## FrCuO [Cmcm], F_O defect, doped with 12.5% fluorine
r2SCAN+rVV10 results
remark: doubtful
net spin magnetic moment per cell: 0.259 Bohr magnetons
largest atomic spin magnetic moment: 0.032 Bohr magnetons

## KLiS [P63/mmc], Cl substituting for S, 1 in 8
DD-PBE0 results
remark: doubtful
net spin magnetic moment per cell: 0.500 Bohr magnetons
largest atomic spin magnetic moment: 0.006 Bohr magnetons

## K2Ca2SbBi [P4mm], V_K (q = 0) defect (next to 1 Sb), 24-site supercell
LDA results
remark: doubtful
net spin magnetic moment per cell: 0.001 Bohr magnetons
largest atomic spin magnetic moment: 0.000 Bohr magnetons

## Nb6Mn3O11 [P-3m1], V_Nb (q = 0) defect, 40-site supercell
r2SCAN results
remark: not the ground state
net spin magnetic moment per cell: 29 Bohr magnetons
largest atomic spin magnetic moment: 4.353 Bohr magnetons

## InGa5AsSb5 [P3m1], Sb_Ga (q = 0) defect (site 5 of 5), 36-site supercell
r2SCAN results
remark: doubtful
net spin magnetic moment per cell: 0.222 Bohr magnetons
largest atomic spin magnetic moment: 0.030 Bohr magnetons

## zircon-type BiVO4, Hf_V defect, doped with 25% hafnium
HSE06 results
remark: doubtful
net spin magnetic moment per cell: 0.250 Bohr magnetons
largest atomic spin magnetic moment: 0.030 Bohr magnetons

## HgGaTeI, Cd_Ga defect in a sheet, site fraction 1/9
PBEsol results
remark: doubtful
net spin magnetic moment per cell: 0.500 Bohr magnetons
largest atomic spin magnetic moment: 0.065 Bohr magnetons

## Sr2LuBiO6 [R-3], Sn_Bi defect, site fraction 1/4
revTPSS results
net spin magnetic moment per cell: 0.956 Bohr magnetons
largest atomic spin magnetic moment: 0.087 Bohr magnetons